DFT results

| Crystal | Space group | Method | Enthalpy of mixing ΔH_mix from the P6222 end members ZnSe and CdSe [meV atom⁻¹] |
|---|---|---|---|
| Cd₅ZnSe₆ | C2, No. 5 | PET-OMat-S (machine-learned potential) | 6.009 |